Computed values

Formula & Symmetry & Case & Method & Remark & Result & experimental value \\
\hline
Cu2S & P43212 & - & r²SCAN & - & orientationally averaged effective hole mass (harmonic average) 1.014 m_e & Cu2S (chalcocite, P21/c): hole mass 1.5 m_e (approximate) \\
Mg$_{2}$CuZnS$_{4}$ & P4mm & - & PET-OMAD-S (machine-learned potential) & - & volume 16.1 Å³ per atom & - \\
Sn2GePb & Pmm2 & - & PBE+D3(BJ) & - & density of states within about 0.2 eV of the Fermi energy 0.154 states/eV per atom; Fermi velocity averaged over the Fermi surface 6.075 10⁵ m/s & - \\
KSrNbSbO$_{6}$ & F$\bar{4}$3m & - & MACE-MPA-0 (machine-learned potential) & - & G$_{VRH}$ 61.99 GPa; E$_{VRH}$ 153.7 GPa; C11 225.5 GPa; C12 34.60 GPa; C44 46.11 GPa; Poisson's ratio ν$_{H}$ in the Hill approximation 0.239 & - \\
BaCaSn$_{2}$O$_{6}$ & P4/mmm & - & PBEsol & - & ΔH$_{f}$ -2.23 eV atom⁻¹ & - \\
Sc$_{2}$InGa$_{3}$N$_{6}$ & Pm & - & PBEsol & - & calculated lowest direct bandgap 0.967 eV & - \\
PbSrZr$_{2}$O$_{6}$ & P4/mmm & under 12 GPa & PET-OMat-S (machine-learned potential) & - & volume 13.7 Å³ per atom & - \\
cubic Na$_{3}$SbSe$_{4}$ & - & under biaxial strain of -1.2% in the (001) plane & PBE & without LO-TO splitting & ω$_{max}$(Γ) 243 cm-1 & - \\